YScO3 (Pnma)
functional: r²SCAN
cv at 298 K: 0.539 kJ/(kg K)

Ag1 Ba1 Bi1 Sr1 (#216)
functional: r2SCAN+rVV10
cv at 298 K: 0.182 kJ/(kg K)